Computed values

When orthorhombic Sr4Zn3Ga (Pmm2, #25) is calculated with HSE, the min. optical phonon freq. at Γ (imag. as negative) is 39.36 1/cm.
We ran r²SCAN on Au3AlSbBi (P21/m) and found that its near-Fermi-level density of states (DOS, window half-width ≈ 0.4 eV) is 0.345 states/eV per atom.
When trigonal Ni5Cu3In4 (P3m1, #156) (at 4 GPa) is calculated with r²SCAN, the volumetric change is -2.582 %.
When triclinic ordered Cd0.25Hg0.25Zn0.5S (P1, #1) is calculated with GGA-PBEsol, the hole eff. mass (directional harmonic avg.) is 0.262 m_0 and the energy per atom referenced to the I-4 atomic arrangement is 12.83 meV per atom.